Computed values

Q: What does DFT-LDA give for a 2D form of AlP?
A: The ionisation energy is 5.48 eV.